Simulation summary

Crystal; Space group; Case; experiment; Theory; Result
BaLaGe2; Cmcm; -; -; PBEsol; E_f -0.76 eV per atom
carbon; C2/m; uniaxial strain ε = -1% along [100]; unstrained C (diamond, Fd-3m): electron mass = 0.386 m_e (single crystal, conductivity, time-resolved cyclotron resonance); HSE06; average electron effective mass 0.42 m_e
Nb4Al2BC; P312; -; -; MACE-MPA-0 (machine-learned potential); "c44 102.0 GPa; ν_VRH 0.268; polycrystalline longitudinal sound velocity 6.473 km/s; polycrystalline transverse sound velocity 3.646 km/s; Θ_D (elastic) 488.8 K"
BiNS2F6; Cmmm; -; -; r2SCAN+D3(BJ); E_f -1.35 eV per atom